DFT results

## CdPbSe3Sn (C2, monoclinic)
HSEsol results
computed band gap E_g: 0.26 eV

## AgIrNi6 (Fmmm, orthorhombic)
BEEF-vdW results
DOS within ~0.4 eV of E_F: 1.432 states/eV per atom
spin polarization near the Fermi level: -48.67 %
maximum spin magnetic moment on a single atom: 0.697 Bohr magnetons

## (10-10) delta-Al3Pd2 surface (P-3m1, trigonal), 14.6 Å slab
r²SCAN results
workfunction: 4.55 eV

## (110) Al2NiTa surface (P4/mmm, tetragonal), 4.0 Å slab
PBEsol+DMFT results
computed band gap E_g: 0.00 eV

## Ga2MgRu (P21/c, monoclinic)
r²SCAN results
min. internuclear distance: 2.462 Å

## InPd2Y2 (P4/mbm, tetragonal)
MS-B86bl results
remark: doubtful
DOS within ~0.2 eV of E_F: 0.467 states/eV per atom

## CaNb3O6 (Immm)
HSE results
remark: doubtful: the cell isn't fully relaxed
DOS within ~0.4 eV of E_F: 0.200 states/eV per atom

## MnN2Ni (I-42d, tetragonal), Al at the Ni position, on 1 of 8 sublattice sites
r²SCAN results
unit-cell edge length a: 4.287 Å
c-axis length: 8.442 Å
average distance from the impurity site to the 4 nearest atoms: 1.863 Å
per-atom volume change ΔV/V_0: 0.649 %

## (100) AlRuZr surface (Cmcm, orthorhombic), 6.1 Å slab
HSE results
workfunction: 4.06 eV

## FIrS (P3m1, trigonal), two-dimensional crystal, layer count 2
DFT-LDA results
remark: doubtful
ionisation energy: 4.81 eV

## Y5Ir4In (P4/mmm), (110) surface, 9.4 Å film
r²SCAN results
workfunction: 3.57 eV

## (001) PPdS surface (P213, cubic), 11.6 Å slab
r²SCAN results
remark: doubtful: it includes the strain energy of another functional's geometry
surface energy γ: 0.39 J/m²

## (0001) Fe3Ni surface (R-3m, rhombohedral), 4.8 Å slab
r²SCAN results
surface energy γ: 2.67 J/m²

## NaCd2InS4 (I-42m)
HSE results
R(589 nm): 16.52 %
refractive index n (λ = 589 nm): 2.369
optical extinction coefficient at a wavelength of 589 nm: 0.000
refractive index n (λ = 193 nm): 2.623
optical extinction coefficient at a wavelength of 193 nm: 1.374

## Sn4SeS3Te4 (Cm)
HSE results
remark: doubtful: it includes the strain energy of another functional's geometry
SnSTe–SnSeTe mixing energy (P21/m endmembers as reference): 0.295 meV/atom

## AlAsGa2InP3 (Cm, monoclinic)
r²SCAN results
isotropic shear modulus μ (Hill approximation): 46.55 GPa
Young's modulus (Voigt–Reuss–Hill average): 116.8 GPa
Ga2Al2P3As–Ga2In2P3As mixing energy (Cmm2 endmembers as reference): 5.967 meV/atom
Hill-averaged Poisson ratio: 0.255
theoretical Vickers hardness (H_v, empirical model): 7.029 GPa
longitudinal sound velocity v_l (polycrystalline): 5.802 km s⁻¹

## Na2PtS2 (Cmc21), Te substituting for S (7-fold site), 1 in 12
AM05 results
remark: doubtful: it includes the strain energy of another functional's geometry
ΔE_sub: 0.73 eV

## α-CNb2 (Pnma, orthorhombic), Ti at the Nb position (site 2 of 2), on 1 of 16 sublattice sites
r²SCAN results
ΔE_sub: -0.08 eV

## (001) Ge2LaNi surface (Cmcm, orthorhombic), 8.4 Å slab
PET-OMat-S (machine-learned potential) results
surface energy γ: 1.04 J/m²

## TeO2 (Ima2), (010) surface, 13.1 Å film
r²SCAN results
electron affinity: 4.12 eV

## ScBi2SbSe6, sheet
DFT-LDA results
remark: doubtful
electron affinity: 5.09 eV

## Hf2Se10Zr3 (C2/m, monoclinic), two-dimensional crystal, 1 ML
DFT-LDA results
electron affinity: 5.37 eV

## SrYPt2Ga2 (C2/m), neutral Sr vacancy, 24-atom cell
GGA-PBEsol results
DOS within ~0.4 eV of E_F: 0.611 states/eV per atom

## LuPtAl (Pnma), (010) surface, 8.7 Å film
r²SCAN results
workfunction: 4.16 eV

## NiAs-type CuSn, Si at the Sn position, on 1 of 16 sublattice sites
DFT-LDA results
DOS within ~0.4 eV of E_F: 0.345 states/eV per atom

## CTi2 (I41/amd, tetragonal)
r²SCAN+SOC results
DOS within ~0.4 eV of E_F: 0.482 states/eV per atom

## Al8CN4S2Si (Amm2, orthorhombic)
GGA-PBEsol results
volume per atom: 13.8 Å3/atom

## Hg4PdZr3 (I4/mmm, tetragonal)
rSCAN results
DOS within ~0.4 eV of E_F: 0.876 states/eV per atom

## (11-20) ClHNiO surface (P63mc, hexagonal), 5.0 Å slab
PBEsol+DMFT results
computed band gap E_g: 4.88 eV

## (111) Ge3Pu surface (Pm-3m, cubic), 4.8 Å slab
PBEsol+D3(BJ) results
remark: not the ground state
magnetic moment: 1.40 μB/atom

## Pd5SnTe2 (I4/mmm, tetragonal), two-dimensional crystal, layer count 2
r²SCAN+D3(BJ)-ATM+SOC results
DOS within ~0.2 eV of E_F: 0.414 states/eV per atom

## AuLa2Ni4Sb3 (P-4m2, tetragonal)
PBEsol+DMFT results
largest paramagnetic-state d-shell local moment at long times: 0.056 Bohr magnetons
largest instantaneous d-electron local moment: 0.967 Bohr magnetons
mass enhancement m*/m: 1.240